Simulation summary

Li3Zr2Ir4Te12 in P2/m by a learned potential, quasi-harmonic to first order, on a structure that the potential relaxed and DFT didn't => average linear thermal expansion coefficient at 300 K (machine-learning potential) 16.0 ppm/°C, average linear CTE (300–1000 K, MLIP) 16.7 ppm/°C, average Grüneisen parameter at 300 K from a machine-learning potential 1.20, α_V K_T (300 K, ML potential) 1.96 MPa/K